Computed values

formula & space group & case & theory & remark & ionization energy [eV] \\
\hline
lead tin telluride (PbSnTe2) & Amm2 & 2D sheet, 3 layers thick & HSE06@PBE & doubtful & 3.8 \\